DFT results

With SevenNet-l3i5 (machine-learned potential), we obtain for GeSiO4 (F-43m) a lowest optical phonon at the zone centre (negative if imaginary) of -123.2 cm⁻¹.

With GFN1-xTB (tight binding), we obtain for Ge$_3$Si (P-4m2) (under uniaxial strain of -0.75% in the [100] direction) a lowest optical phonon at the zone centre (negative if imaginary) of 69.30 cm⁻¹.

Calculations on CdO (F-43m) ((001) plane strained biaxially by +1.5%, remaining dimensions unchanged) with PET-OMat-S (machine-learned potential) yield a lowest optical phonon at the zone centre (negative if imaginary) of 290.9 cm⁻¹.

With SevenNet-l3i5 (machine-learned potential), we obtain for Ba2CuS3 (P-6) a lowest optical phonon at the zone centre (negative if imaginary) of 32.03 cm⁻¹.

With revPBE, we obtain for a two-dimensional crystal of MoSe$_2$ (ε$_{biax}$ = +0.5% in plane) a lowest optical phonon at the zone centre (negative if imaginary) of 153.9 cm⁻¹.

Calculations on cubic V$_3$Si with PET-OMat-S (machine-learned potential) yield a lowest optical phonon at the zone centre (negative if imaginary) of 161.3 cm⁻¹.

Calculations on AgCuCl$_2$ (R-3m) with PBEsol yield a lowest optical phonon at the zone centre (negative if imaginary) of -40.73 cm⁻¹.

With PBEsol, we obtain for hcp Co a lowest optical phonon at the zone centre (negative if imaginary) of 161.8 cm⁻¹.

With PBEsol, we obtain for a sheet of CaH2O2 a lowest optical phonon at the zone centre (negative if imaginary) of 242.8 cm⁻¹.

With PET-MAD-S 1.6 (machine-learned potential), we obtain for La$_2$Ag$_4$InGa (R-3m) a lowest optical phonon at the zone centre (negative if imaginary) of 30.98 cm⁻¹.

With EAM (force field), we obtain for Co6PdNi (Pm) a lowest optical phonon at the zone centre (negative if imaginary) of 75.43 cm⁻¹.

With MACE-MPA-0 (machine-learned potential), we obtain for ZrTi2N2O (I4mm) a lowest optical phonon at the zone centre (negative if imaginary) of 120.8 cm⁻¹.

With PBEsol, we obtain for ReO3-type WO$_3$ a lowest optical phonon at the zone centre (negative if imaginary) of -278.7 cm⁻¹.

Calculations on L12 TaAl$_3$ (in the TaIr$_3$ lattice) with SevenNet-0 (machine-learned potential) yield a lowest optical phonon at the zone centre (negative if imaginary) of 173.8 cm⁻¹.

Calculations on W$_2$Mo$_2$S$_5$Se$_3$ (P3m1) (ε$_{biax}$ = +1.2% in the (0001) plane) with r²SCAN+D3(BJ) yield a lowest optical phonon at the zone centre (negative if imaginary) of 17.71 cm⁻¹.

Calculations on Nowotny–Juza LiZnP (in the LiZnAs lattice) with vdW-DF-C09 yield a lowest optical phonon at the zone centre (negative if imaginary) of 214.7 cm⁻¹.

With PBEsol, we obtain for hexagonal Na$_3$Bi (P6$_3$/mmc) a lowest optical phonon at the zone centre (negative if imaginary) of 33.05 cm⁻¹.

With GFN1-xTB (tight binding), we obtain for Ge$_4$C (C2/m) a lowest optical phonon at the zone centre (negative if imaginary) of 47.02 cm⁻¹.

With r²SCAN, we obtain for CoAl$_2$ (P-3m1) a lowest optical phonon at the zone centre (negative if imaginary) of 177.9 cm⁻¹.

Calculations on Y$_2$ScInN$_4$ (I4/mmm) ((110) plane strained biaxially by +2%, remaining dimensions unchanged) with PET-OMAD-S+D3(BJ) (machine-learned potential) yield a lowest optical phonon at the zone centre (negative if imaginary) of 87.06 cm⁻¹.

Calculations on K2AgNiF6 (Fm-3m) with SevenNet-0 (machine-learned potential) yield a lowest optical phonon at the zone centre (negative if imaginary) of -57.70 cm⁻¹.

Calculations on Hg$_2$Zn$_2$S$_3$Se (P3m1) with PET-OMat-S (machine-learned potential) yield a lowest optical phonon at the zone centre (negative if imaginary) of 24.95 cm⁻¹.

Calculations on a sheet of AuAlSe2 (+0.75% biaxial strain in its plane) with PBE yield a lowest optical phonon at the zone centre (negative if imaginary) of -57.23 cm⁻¹.

Calculations on InAlPAs (P3m1) ((0001) plane strained biaxially by +1%, remaining dimensions unchanged) with PBEsol yield a lowest optical phonon at the zone centre (negative if imaginary) of 59.76 cm⁻¹.